At the r²SCAN level, the UHf₃C₄(201) surface (Pmmm) shows a work function φ of 3.10 eV.